Computed values

Ga5HfRu (space group P4/mmm) | DFT-PBEsol | volume: 16 Å^3/atom
RbICl2 (space group P63/mmc) | DFT-PBEsol | volume: 46 Å^3/atom